{"compound": "β-Si3N4(0001) surface with 6.0 NH2 and 6.0 NH groups per nm²", "system": "surface N atom (bonded to H and Si, and to Hf of the adsorbate; accepting an H bond from N; 0.1 Å above the adsorbate-free surface's top heavy atom) beside the adsorbed product of the step N-H* + Hf(NEt2)4 → N-Hf(NEt2)3* + HNEt2, adsorbed at an areal density of 0.67/nm²", "method": "r2SCAN on r2SCAN+rVV10 geometries", "remark": "the product may have lower forms", "Bader effective charge of nitrogen in the ground state [e]": -1.80, "Bader charge of N with the core hole (hole charge included) [e]": -1.48}
{"compound": "amorphous SiO2 with 4.1 Si-CH3 groups/nm²", "system": "N atom (in a molecule with no bond to the surface; bonded to 2 H and C; donating an H bond to O) of intact adsorbed (3-aminopropyl)triethoxysilane, adsorbed at an areal density of 0.69/nm²", "method": "r2SCAN on r2SCAN+rVV10 geometries", "remark": "one small patch, and a learned potential made the glass", "Bader effective charge of nitrogen in the ground state [e]": -1.17, "Bader charge of N with the core hole (hole charge included) [e]": -1.17, "screening electrons gained by the adsorbate with the core hole (Bader count, which overstates charge transfer)": 0.08}